Simulation summary

NbWCoCu in Pmm2, constrained to the NbWIrCu lattice by HSE06 → theoretical energy gap 0.00 eV
In₃GaV₄O₁₆ in C2 by LDA+U → hole effective mass (harmonic mean over directions) 1.286 mₑ
Mg4Sn3 in Immm, at 0.5 GPa by optB88-vdW → theoretical energy gap 0.00 eV
Cd₃AlGa₂Bi₃Te₃ in Cm, 56% unlike-species pairs, Cm ordering by PBEsol → enthalpy of formation -0.14 eV atom⁻¹